Computed values

Cu2Si (R-3m, rhombohedral)
functional: r²SCAN+rVV10
calculated E_g: 0.00 eV

As4S5 (P2_1, monoclinic)
functional: vdW-DF-C09
calculated E_g: 1.70 eV